Computed values

[r2SCAN meta-GGA] Nb₃Ru₃Ir₂ intermetallic in Pmmm: electric field gradient (EFG) V_zz at iridium nuclei = 3.59 ×10²¹ V/m², iridium electric field gradient (EFG) asymmetry parameter = 0.71, magnitude of the Ir quadrupole coupling constant = 70.9 MHz, highest nuclear quadrupole resonance frequency of iridium = 38.3 MHz
[r2SCAN meta-GGA] BaAuGe (barium gold germanide) in P6₃/mmc: electric field gradient (EFG) V_zz at gold nuclei = 30.7 ×10²¹ V/m², gold electric field gradient (EFG) asymmetry parameter = 0.00
[r²SCAN+rVV10] Ag₂HgGeSe₄ in I4̄2m: electric field gradient (EFG) V_zz at germanium nuclei = -0.25 ×10²¹ V/m², magnitude of the Ge quadrupole coupling constant = 1.18 MHz, highest nuclear quadrupole resonance frequency of germanium = 0.197 MHz
[r2SCAN meta-GGA] NiIrSb (nickel iridium antimonide) in P4/nmm: electric field gradient (EFG) V_zz at iridium nuclei = -7.10 ×10²¹ V/m², iridium electric field gradient (EFG) asymmetry parameter = 0.00
[r2SCAN meta-GGA] CaPd₄AuSn₂ intermetallic in R3̄m: electric field gradient (EFG) V_zz at gold nuclei = -4.06 ×10²¹ V/m², gold electric field gradient (EFG) asymmetry parameter = 0.00
[r2SCAN meta-GGA] GdZrAu₂Ga₂ intermetallic in P6̄m2: electric field gradient (EFG) V_zz at gold nuclei = 33.0 ×10²¹ V/m², gold electric field gradient (EFG) asymmetry parameter = 0.00, magnitude of the Au quadrupole coupling constant = 437 MHz, highest nuclear quadrupole resonance frequency of gold = 218 MHz
[r²SCAN+rVV10] Rb₆HgS₄ (rubidium mercury sulfide) in P6₃mc: electric field gradient (EFG) V_zz at mercury nuclei = 2.78 ×10²¹ V/m², mercury electric field gradient (EFG) asymmetry parameter = 0.00, magnitude of the Hg quadrupole coupling constant = 26.0 MHz, highest nuclear quadrupole resonance frequency of mercury = 13.0 MHz
[r²SCAN+rVV10] HgReO4Cl in C2/m: electric field gradient (EFG) V_zz at mercury nuclei = -40.9 ×10²¹ V/m², mercury electric field gradient (EFG) asymmetry parameter = 0.02, magnitude of the Hg quadrupole coupling constant = 383 MHz, highest nuclear quadrupole resonance frequency of mercury = 192 MHz
[r2SCAN meta-GGA] ScTiIrGa intermetallic in P4mm: electric field gradient (EFG) V_zz at iridium nuclei = -15.9 ×10²¹ V/m², iridium electric field gradient (EFG) asymmetry parameter = 0.00, magnitude of the Ir quadrupole coupling constant = 313 MHz, highest nuclear quadrupole resonance frequency of iridium = 157 MHz
[r2SCAN meta-GGA] YIr₂Al₅ intermetallic in Immm: electric field gradient (EFG) V_zz at iridium nuclei = 7.10 ×10²¹ V/m², iridium electric field gradient (EFG) asymmetry parameter = 0.82, magnitude of the Ir quadrupole coupling constant = 140 MHz, highest nuclear quadrupole resonance frequency of iridium = 77.5 MHz
[r2SCAN meta-GGA] NiIr intermetallic in C2/m: electric field gradient (EFG) V_zz at iridium nuclei = 6.21 ×10²¹ V/m², iridium electric field gradient (EFG) asymmetry parameter = 0.78
[r2SCAN meta-GGA] BaIr₄Ge₆ (barium iridium germanide) in I4̄2m: electric field gradient (EFG) V_zz at iridium nuclei = 12.9 ×10²¹ V/m², iridium electric field gradient (EFG) asymmetry parameter = 0.29